Task: estimate the PBEsol on rescaled r2SCAN geometries result for the B-C interstitial pair in copper (Cu) (Fm-3m) (108-atom host supercell) (remark: not checked against measurements; the lone B has another site of nearly the same energy; only an order of magnitude, with no vibrational entropy).
Answer: log10 of the equilibrium pairing constant (the pairs' concentration over the product of the lone atoms', all per host atom, in dilute solution at 100 °C) 5.1 and log10 of the equilibrium pairing constant (the pairs' concentration over the product of the lone atoms', all per host atom, in dilute solution at 400 °C) 3.3